First-principles data

crystal  case  theory  remark  passivation reaction energy (negative if exothermic) exchanging atoms with black P and Si (Fermi level at mid-gap of 4H-SiC) [eV]
P substituting for the Si of a Si dangling bond with three C back-bonds near the interface of Al$_{2}$O$_{3}$ on 4H-SiC(0001)  0.9 Å inside 4H-SiC from interface 1, Al$_{2}$O$_{3}$/4H-SiC on the (0001) Si face  HSE06 hybrid DFT  one site in one model; not checked against measurements  -0.28